ordered Hf0.5Zr0.5O2 [P-1, #2], Ti_i, chemically ordered alloy by HSE06 -> r_min(Ti–O), charge state q = -2 2.05 angstrom
reactant complex of the gas-phase abstraction Pt(acac)2 + CH3 → Pt(CH3C(O)CHC(CH2)O)(acac) + CH4, doublet; acac: acetylacetonate by PW6B95-D3(BJ)//ωB97X-D3(BJ) (remark: not checked against measurements) -> 298 K enthalpy referenced to the isolated reactants -5.6 kJ/mol
SiH2CH3 on CH2CHCH2-covered, Si-terminated CoSi2(111) (CH2CHCH2 coverage 6.3 nm⁻²), slab cell with a surface area of 1.12 nm² by rev-vdW-DF2 (remark: this method missed its lab check on clean surfaces; the surface itself rearranges; the layer rearranges into a higher form than its reference, and a lower one may exist; the search may have missed a lower arrangement of the layer) -> E_f [CH4(g)/SiH4(g)/H2(g) reference] 0.73 eV, ΔE_ads relative to the clean surface (positive = weaker adsorption) 1.36 eV
substitutional Cl at the O site in a-InGaZnO with In:Ga:Zn = 3:2:1, on O site, pre-defect bond distances to Ga/Zn/In = 1.82/1.88/2.14 Å by r2SCAN (remark: a learned potential made the glass; not checked against measurements; one site in one model) -> Fermi level, counted upwards from the conduction band minimum, at which the ion takes two electrons and parts into a neutral O vacancy and a distant ion (charge +1) 0.58 eV
a-In–Ga–Zn–O with cation ratio In:Ga:Zn = 4:1:1, O atom (bonded to 3 In and 1 Ga; 3.34 Å from the defect) at an O vacancy holding two H (charge +2; as one H on metal and a hydroxyl; the missing O was bonded to 3 In and 1 Zn; nearest metals In at 2.1 Å, In at 2.3 Å, Zn at 2.3 Å, In at 2.6 Å and Ga at 3.3 Å) by LAK on r²SCAN geometries (remark: such values missed their lab check; a learned potential made the glass) -> ¹⁷O QCC (C_Q) 2.07 MHz
H_i in a-In-Sn-O (In:Sn = 1:1), site-averaged value by r²SCAN + transition-state theory (remark: a learned potential made the glass; not checked against measurements) -> log10 of the proton hop rate (s⁻¹) to another O, lowest-barrier hop, charge state +1, 100 °C 3.9, log10 of the proton hop rate (s⁻¹) to another O, lowest-barrier hop, charge state +1, 250 °C 6.5, log10 of the proton hop rate (s⁻¹) to another O, lowest-barrier hop, charge state +1, 400 °C 8.0
AlN (aluminum nitride), H_i-Zr_Al pair, q = +1, S = 1/2, approximate Cs symmetry by DD-PBE0 on HSE06 geometries (remark: this charge is never the stable one) -> net spin magnetization summed over all Al sites 0.06 electrons, net spin magnetization summed over all H sites 0.50 electrons, net spin magnetization summed over all N sites 0.42 electrons, net spin magnetization summed over all Zr sites 0.02 electrons
a Si vacancy near the interface of SiO2 on Si0.75Ge0.25(001) strained to Si, 7.8 Å into the Si0.75Ge0.25 from interface 1, at a site bonded to 1 Ge + 3 Si, Fermi level at the VBM of Si0.75Ge0.25, against Si by HSE06 (remark: one site in one model; not checked against measurements) -> defect formation energy E_f for q = +2 4.21 eV, defect formation energy E_f for q = +1 3.82 eV, defect formation energy E_f for q = 0 3.66 eV, defect formation energy E_f for q = -1 4.11 eV, defect formation energy E_f for q = -2 4.82 eV
bare Co(0001) facet, reaction OMe* + H* → MeOH (ligand's removal by adsorbed hydrogen; following MeOH → OMe* + H*), in-plane supercell area 0.84 nm² by transition-state theory on r²SCAN+rVV10 (remark: not checked against measurements) -> log10 of the rate constant in s⁻¹ from the start of the path at 100 °C -7.4, log10 of the rate constant in s⁻¹ from the start of the path at 200 °C -2.9, log10 of the rate constant in s⁻¹ from the start of the path at 300 °C 0.1, log10 of the rate constant in s⁻¹ from the start of the path at 400 °C 2.2
gaseous IF2, name: iodine difluoride by binary-encounter-Bethe (BEB) theory on G0W0 levels//ωB97X-D3(BJ) (remark: not checked against measurements) -> electron-impact total ionization cross section (TICS) at 100 eV 6.83 Å², electron-impact total ionization cross section (TICS) at 200 eV 5.82 Å², electron-impact total ionization cross section (TICS) at 500 eV 3.63 Å², electron-impact total ionization cross section (TICS) at 1000 eV 2.26 Å²
vacant O site near the interface of orthorhombic-phase HfO2(100) on amorphous SiO2, 5.7 Å into the amorphous SiO2 from interface 1, at a site bonded to 2 Si, Fermi level at the VBM of orthorhombic HfO2, against O2 molecules by r2SCAN (remark: one site in one model; includes a wider rearrangement of the stack; not checked against measurements) -> defect formation energy E_f for q = +2 2.24 eV, defect formation energy E_f for q = +1 4.41 eV
V_O + Cl near the Al2O3/Si(001) interface, in amorphous Al2O3, 0.2 Å from interface 1, where the upper (001) face of Si meets Al2O3 by HSE06 (remark: one site in one model; not checked against measurements) -> defect passivation energy with chemical potentials set by Cl2 molecules (Fermi energy at Si midgap, negative if exothermic) -0.22 eV, energy change on passivation by HCl, giving off 1/2 H2, with the Fermi level at the centre of the silicon band gap (negative if energy is released) 0.76 eV